DFT results

compound, space group, case, theory, surface energy [J/m^2]
Ta5Ga2N, I4/mmm, (114) surface, r²SCAN, 2.03
Ta₂N₃F(01-1) slab, "P-1, no. 2", -, r²SCAN, 1.10
Ta3W2SiB2, I4cm, (100) surface, r²SCAN, 3.41
ErReB₄(110) slab, "Pbam, no. 55", -, r²SCAN, 2.78